Computed values

monoclinic GeHfO4 in P21, No. 4
functional: AM05
remark: doubtful
harmonic average of the effective mass of holes over crystal directions: 2.801 mₑ

orthorhombic bismuth oxyiodide in Pnma, No. 62
functional: LDA
harmonic average of the effective mass of holes over crystal directions: 0.743 mₑ

rhombohedral Ga2Zn2CdO6 in R3m, No. 160, on the lattice of CdZn2In2O6
functional: r2SCAN
remark: doubtful
harmonic average of the effective mass of holes over crystal directions: 1.050 mₑ

Y3BiO4Se2 in Amm2
functional: PBE
harmonic average of the effective mass of holes over crystal directions: 0.622 mₑ

rhombohedral AlIn2YO6 in R3, No. 146
functional: SCAN
harmonic average of the effective mass of holes over crystal directions: 2.019 mₑ

monoclinic antimony trisulfide in C2/m, No. 12
functional: PBE+D3(BJ)
remark: doubtful
harmonic average of the effective mass of holes over crystal directions: 0.406 mₑ

triclinic tungsten trioxide in P1, No. 1, -1.5% biaxial strain in the (001) plane
functional: BLYP
harmonic average of the effective mass of holes over crystal directions: 2.606 mₑ

InGaSSe, sheet, +2% uniaxial strain along a shortest lattice vector, other dimensions held
functional: PBE
remark: doubtful
harmonic average of the effective mass of holes over crystal directions: 0.315 mₑ

trigonal HfSiC2 in P3m1, No. 156
functional: PBEsol
harmonic average of the effective mass of holes over crystal directions: 0.492 mₑ

orthorhombic Zn3CdSTe3 in Pmm2, No. 25
functional: PBEsol
remark: doubtful
harmonic average of the effective mass of holes over crystal directions: 0.476 mₑ

cubic indium monofluoride in Fm-3m, No. 225
functional: rVV10
harmonic average of the effective mass of holes over crystal directions: 0.258 mₑ

orthorhombic Sn2Pb2N3F3 in Pmmm, No. 47
functional: r2SCAN
harmonic average of the effective mass of holes over crystal directions: 0.353 mₑ

CdZnSi2O6 in R3
functional: GLLB-SC
remark: doubtful
harmonic average of the effective mass of holes over crystal directions: 2.098 mₑ

tetragonal Al2ScYO6 in I-42m, No. 121
functional: PBE
harmonic average of the effective mass of holes over crystal directions: 1.112 mₑ

monoclinic Sc2GeSiO7 in Cm, No. 8, on the lattice of In2GeSiO7
functional: PBEsol
remark: doubtful
harmonic average of the effective mass of holes over crystal directions: 2.916 mₑ

trigonal Zn3MgO4 in P3m1, No. 156, +2% uniaxial strain along [0001], other dimensions held
functional: PBEsol
remark: doubtful: the differences between the cells may be largely numerical noise or rounding
harmonic average of the effective mass of holes over crystal directions: 0.605 mₑ